{"compound": "Ta4NbW", "space_group": "P4/mmm", "method": "r²SCAN", "plasma frequency along the a axis [eV]": 7.9, "plasma energy along the c axis [eV]": 5.6}
{"compound": "U3TiGe5", "space_group": "P63/mcm", "method": "PBEsol", "majority-spin plasma energy [eV]": 1.1, "density of states at the Fermi energy in the majority spin channel [per eV per atom]": 0.94, "λ (majority spin)": 0.20, "transport e-ph coupling strength of majority-spin electrons": 0.20, "plasma frequency of the minority-spin carriers [eV]": 1.3, "Fermi-level DOS of minority-spin electrons [per eV per atom]": 0.66}
{"compound": "Ca3PtAl3Ge2", "space_group": "P-62m", "method": "PBEsol + SOC", "plasma frequency ωp [eV]": 3.1, "rms Fermi velocity √⟨v_F²⟩ [×10⁶ m/s]": 0.50, "ħω_ln [meV]": 21, "λ-weighted rms phonon frequency √⟨ω²⟩ [meV]": 24, "electron-phonon coupling constant λ times mean square phonon energy [meV²]": 160, "energy below which phonons contribute 50% of the EPC constant λ [meV]": 23}
{"compound": "Sc3As2S", "space_group": "P-3m1", "method": "r²SCAN", "plasma frequency ωp [eV]": 4.3, "rms Fermi velocity √⟨v_F²⟩ [×10⁶ m/s]": 0.69, "density of states at the Fermi level for both spins [per eV per atom]": 0.29, "λe-ph": 0.25, "electron-phonon coupling parameter for transport": 0.32, "λtr-weighted median phonon energy [meV]": 26}
{"compound": "alpha-pentatantalum trisilicide", "space_group": "I4/mcm", "method": "r²SCAN", "plasma frequency ωp [eV]": 2.5, "rms Fermi velocity √⟨v_F²⟩ [×10⁶ m/s]": 0.30, "density of states at the Fermi level for both spins [per eV per atom]": 0.41, "λe-ph": 0.44, "electron-phonon coupling parameter for transport": 0.45, "λtr-weighted median phonon energy [meV]": 16}
{"compound": "PdAu2Zn2", "space_group": "R-3m", "method": "PBEsol + SOC", "plasma frequency ωp [eV]": 6.6, "rms Fermi velocity √⟨v_F²⟩ [×10⁶ m/s]": 1.10, "density of states at the Fermi level for both spins [per eV per atom]": 0.21, "λe-ph": 0.28, "electron-phonon coupling parameter for transport": 0.32, "λtr-weighted median phonon energy [meV]": 6.1}
{"compound": "Nb6Zn7", "space_group": "R-3m", "method": "r²SCAN", "plasma frequency along the a axis [eV]": 2.0, "plasma energy along the c axis [eV]": 2.7}